{"compound": "AlCl3 adsorbed on bare Rh(111)", "system": "coverage 1.01 per nm², intact", "method": "vdW-DF2", "remark": "at best metastable, as a reacted form is lower in r2SCAN+rVV10", "shortest Al-Rh bond length between adsorbate and surface [Å]": 2.48}